{"compound": "In segregant at the coincidence interface between Cu(111) and β-Si₃N₄(0001)", "system": "one solute per 0.50 nm² of interface, lattice-matched at 9:1 surface cells with a 0° twist, mismatch strain of -0.3% and -0.3% taken up by Si₃N₄", "method": "r2SCAN", "remark": "not checked against measurements; an idealized interface, with no sites tried inside the Si3N4", "segregation energy at the most stable site, relative to a substitutional site in bulk Cu (negative = favorable segregation) [eV]": -0.41}
{"compound": "an O vacancy in amorphous In-Ga-Zn oxide (In:Ga:Zn = 1:1:4)", "system": "156-atom sample no. 3", "method": "HSE06 (relaxed in HSE06)", "remark": "a learned potential made the glass; not checked against measurements; the RPA puts such levels lower in energy", "depth of the thermodynamic transition level ε(+2/0) below the CBM, using the most stable site for each charge [eV]": 0.04}
{"compound": "amorphous SiO₂ with 4.1 OH/nm²", "system": "HfCl4 adsorbed on a full inhibitor layer of pivalic acid (bound by tBuCOOH + OH* → C5H9O2* + H2O; 2.8 per nm²), less one molecule per cell,, 1.45 nm² of surface per supercell", "method": "transition-state theory on optB88-vdW//r2SCAN+rVV10", "remark": "not checked against measurements; one patch of a glass that a learned potential made; the slab has a lower form; with estimated vibrations", "Ea(molecular desorption, 250 °C) in the Arrhenius rate law [eV]": 1.25, "150 °C rate constant for desorption as the intact molecule, as log10(k/s⁻¹)": 2.6, "250 °C rate constant for desorption as the intact molecule, as log10(k/s⁻¹)": 5.4, "350 °C rate constant for desorption as the intact molecule, as log10(k/s⁻¹)": 7.4}
{"compound": "low-density a-InGaZnO₄ (5.53 g/cm³) with interstitial O", "system": "at a site where it rests at charge 0 as a peroxide ion, with O bonded to Zn at 2.00 Å, Ga at 2.05 Å, In at 2.38 Å, and O bonded to Zn at 1.97 Å, Zn at 2.11 Å, Fermi level at the conduction band minimum, against ½O2", "method": "HISS", "remark": "a learned potential made the glass; not checked against measurements, and a related check on crystals missed; one site in one model", "ΔEf (charge 0) [eV]": 0.90}
{"compound": "carbon-bridged OSG (SiCOH) with bridging CH₂:O = 1:3 (model Si₃₂C₁₆O₄₈H₃₂)", "system": "reaction Si-O + HBr → Si-Br + H-O of one molecule with one Si-O bond, for one representative 1.62 Å Si–O bond, attacked Si coordinated by 4 O, leaving O by 2 Si, Si–O–Si angle 144°", "method": "r2SCAN on r2SCAN+rVV10 geometries", "remark": "the same calculation in r2SCAN+rVV10 missed its lab check on reaction energies; the glass is a bond-switching model; the attacked bond doesn't fully break", "overall reaction energy from the free gas molecule and guest-free glass to the product (negative if downhill) [eV]": 1.17}
{"compound": "amorphous In-Zn oxide (In:Zn = 1:2)", "system": "O atom (bonded to 1 In and 3 Zn; 3.59 Å from the defect) at interstitial H (charge -1; as H on metal; nearest metals Zn at 1.5 Å, In at 2.2 Å, Zn at 2.5 Å, In at 2.6 Å and Zn at 2.8 Å)", "method": "r2SCAN", "remark": "not checked against measurements; a learned potential made the glass; usually not the lowest form at this charge; includes a lasting rearrangement of the glass; without the cell's charged background, about 0.2 eV higher per unit of positive charge; with the core hole its sign may differ", "initial-state O 1s core-level shift (CLS) from the mean O binding energy in the defect-free film [eV]": 0.34, "ΔEB(O 1s, initial state) with respect to the same site in the defect-free cell [eV]": -0.02}
{"compound": "clean (111) surface of copper", "system": "reaction [C2H2O2]H* + RuO4 → [C2H2O2]ORuO2(OH)* at a full inhibitor layer of acetic acid (bound by AcOH → C2H3O2* + ½ H2; 6.7 per nm²), supercell area 1.48 nm², p_gas = 10 Pa", "method": "transition-state theory on optB88-vdW//r2SCAN+rVV10", "remark": "not checked against measurements; from a constrained structure, not a true saddle; with estimated vibrations", "base-10 logarithm of the reverse rate coefficient in s⁻¹ at 250 °C": 9.0}
{"compound": "OH-terminated β-Ga₂O₃(010) with 5.8 terminal and 5.8 bridging hydroxyls per nm²", "system": "Hf atom (in C9H24HfN3; bonded to 3 N, and to 3 O of the surface) of the adsorbed product of the step O-H* + Hf(NEtMe)4 → O-Hf(NEtMe)3* + HNEtMe, surface concentration Γ = 0.73 nm⁻²", "method": "r2SCAN+rVV10", "remark": "the product may have lower forms", "minimum Hf–N bond length [angstrom]": 2.06, "longest Hf–N bond length [angstrom]": 2.08, "min. Hf-O bond length (to surface) [angstrom]": 2.26, "distance from Hf to the farthest surface O atom bonded to it [angstrom]": 2.30, "z coordinate relative to the highest non-hydrogen atom of the slab without adsorbate [angstrom]": 0.6}
{"compound": "beta-Si₃N₄", "system": "point defect Siᵢ, q = -3, C3h", "method": "PBEsol at r2SCAN's lattice", "mean separation of the defect's silicon atom from 3 neighbouring silicon atoms [angstrom]": 2.361}
{"compound": "electron-induced dipolar dissociation of gaseous RhO(OH)₂ into O⁻ and Rh(OH)₂⁺", "method": "PBE0-D3(BJ)//ωB97X-D3(BJ)", "remark": "not checked against measurements; a ground state's spin is unsure", "minimum energy thermochemically required for the reaction at 0 K [eV]": 11.56}
{"compound": "loss of Cl from Al(CH₃CH(CH₂)CH₃)2Cl* to form Al(CH₃CH(CH₂)CH₃)2* + Cl* on the RhAl(110) facet with a mixed aluminum–rhodium top layer", "method": "r2SCAN+rVV10//rev-vdW-DF2", "remark": "this method puts whole depositions too far uphill; an adsorbate has partly split", "ΔE of reaction with adsorbates at infinite separation [eV]": -0.06}
{"compound": "ionizing collision of an electron with a free SiFClBrI molecule producing SiClBrI + F⁺ + 2e", "method": "PBE0-D3(BJ)//ωB97X-D3(BJ)", "remark": "not checked against measurements", "minimum energy thermochemically required for the reaction at 0 K [eV]": 23.53}
{"compound": "reaction MoH2Cp2(g) + 5/6 (CH3)3CNH2(g) → Mo(s) + 7/3 cyclo[CH2CH2CH2CHCH](g) + 5/6 CH3CN(g)", "method": "CCSD(T) with measured sublimation enthalpies", "ΔH_rxn(298 K) [eV]": -0.32}
{"compound": "gas-phase reaction Si(CH3)3(OCH3) + cyclo[OSiH2OSiH2] → Si(CH3)3(OSiH2OSiH2OCH3)", "system": "second reactant: a molecular model of a siloxane ring of two Si; surface modeled: silica", "method": "ωB97X-D3(BJ)", "S(TS) − S(separated reactants) at 298 K and 1 bar on the singlet spin surface [J/(mol K)]": -198.8, "ΔZPE‡ (singlet, relative to separated reactants) [kJ mol⁻¹]": 10.8}
{"compound": "NCO⁺ + SiH + 2e⁻ fragmentation channel of gas-phase SiH(NCO) under electron impact", "method": "B2GP-PLYP-D3(BJ)//ωB97X-D3(BJ)", "remark": "not checked against measurements", "minimum energy thermochemically required for the reaction at 0 K [eV]": 16.50}
{"compound": "Σ7 (41-50) twin boundary in WC-type MoP", "method": "RPBE", "remark": "not checked against measurements", "work of separation [J/m2]": 3.23}